First-principles data

As measured, PbSeO4 (P21/c) has a formation enthalpy of -148 kcal/mol, or -1.07 eV/atom (single crystal, 298 K). r²SCAN+rVV10 gives PbSeO4 (space group P21/c) an E_f of -1.1 eV/atom.
DFT-r2SCAN gives manganese tungsten nitride (MnWN₂) (space group R3m) a V/N of 10 Å³/atom.
DFT-PBEsol predicts that scandium molybdenum rhenium carbide (Sc₂MoReC₄) (space group P6̄m2) has a V/N of 11 Å³/atom.
the Bethe-Salpeter equation (on r²SCAN's bands) gives rubidium potassium sulfide (RbKS) (space group Pnma) a S1 exciton binding energy (BSE) of 0.443 eV, an energy of the first bright exciton relative to the lowest singlet exciton of 59 meV, a total oscillator strength of the lowest bright exciton of 0.85 per nm³ and an oscillator strength f of the lowest-energy bright exciton, maximized over light polarization of 2.6 per nm³.
DFT-PBEsol gives LaGeB (space group I4₁md) an E_f of -0.4 eV/atom.
DFT-r2SCAN gives Be2AlB2 (space group P-3m1) a density of 2.36 g/cc, an E_hull (compound itself excluded from the hull) of 427 meV/atom, an E_coh of 4.37 eV/atom and a DOS at the Fermi level of 0.28 per eV per atom.
DFT-HSE06 gives Hf₃O₄F₄ (space group Cmmm) a V/N of 14 Å³/atom.
r²SCAN+rVV10 with independent particles and HSE06's gap predicts that indium gallium selenide (InGa₂Se₃) (space group Cm) has an ε∞ (IPA) of 7.35, a variation of the optical absorption onset with polarisation of 1.23 eV, a theoretical maximum solar cell efficiency for a film 500 nm thick of 23.6 % and an α at λ = 589 nm of 1.58 per μm.
DFT-HSE06 gives rubidium scandium indium oxide (Rb₂ScInO₄) (space group P2/m) a magnetization M of 0.0 Bohr magnetons per atom.
DFT-PBEsol gives MgZn2-type ScTc₂ a V/N of 16 Å³/atom.
phonons alone in r²SCAN, at 300 K gives magnesium aluminum boride (Mg₂AlB₆) (space group P6/mmm) an electronic mean free path ℓ at T = 300 K calculated with r²SCAN of 31.3 nm.
r²SCAN, averaged at 300 K gives Ba₄ZnTiTa₂O₁₂ (space group P4/mmm) a mean hole effective mass mh* of 0.84 m_e.
rev-vdW-DF2 predicts that beta-AuSe (space group C2/m) has a density of 9.80 g/cc, an E_hull (compound itself excluded from the hull) of -29 meV/atom and a DOS at the Fermi level of 0.12 per eV per atom.
r²SCAN+rVV10 gives lithium barium arsenide (LiBaAs) (space group P6̄m2) a smallest principal value of the conduction-band effective mass tensor of 0.099 m_e, a maximum directional electron effective mass of 0.565 m_e, a conduction-band density of states effective mass of 0.295 m_e, an energy separation to the next conduction band at the CBM of 1.70 eV, a mh* along the lightest direction of 0.108 m_e and a hole effective mass in the heaviest direction of 1.484 m_e.
DFT-r2SCAN predicts that TiGeO3 (space group R-3) has a mh* along the lightest direction of 0.54 m_e, a hole effective mass in the heaviest direction of 0.88 m_e, a VB1–VB2 splitting at the VBM of 2.25 eV, a minimum CB to CB+1 separation ΔE_min around the CBM of 0.09 eV and a minimum splitting between the top two valence bands near the VBM of 1.95 eV.
r²SCAN+rVV10 predicts that lithium silver bromide (LiAgBr₂) (space group R3̄m) has a density of 5.16 g/cc, an E_hull (compound itself excluded from the hull) of 20 meV/atom and an E_coh of 3.00 eV/atom.
DFT-r2SCAN predicts that CsBF₄ (space group I4₁/amd) has a magnetization M of 0.0 Bohr magnetons per atom.
DFT-r2SCAN gives Li2BaMg2Si2 (space group R-3m) a magnetization M of 0.0 Bohr magnetons per atom.
DD-r²SCANH with spin-orbit coupling predicts that AgC4N3 (space group Ima2) has a difference between the lowest direct and fundamental band gaps (E_dir − Eg) in DD-r2SCANH of 0.05 eV.
r²SCAN+rVV10 gives AgSb5Te4 (space group R-3m) a V/N of 29 Å³/atom.
DFT-r2SCAN predicts that thortveitite-type In₂Ge₂O₇ has a magnetization M of 0.0 Bohr magnetons per atom.
r²SCAN+rVV10 predicts that Ca₂Ga₂O₂Se₃ (space group P3̄m1) has a CBM effective mass of 0.20 m_e.
r²SCAN+rVV10 predicts that KBa(BH₄)₂ (space group R3̄m) has an energy width ΔE of the transparent range above the lowest plasmon resonance of 4.55 eV, a width of the spectral range with hyperbolic behavior of 0.43 eV, a chroma in the L*a*b* color space of 51, a L* colour parameter of 57, a color coordinate a* of 14 and a b* (yellowness/blueness) of 49.
DFT-r2SCAN gives lanthanum mercury thorium oxide (La₂HgThO₆) (space group P6₃/mmc) a magnetization M of 0.0 Bohr magnetons per atom.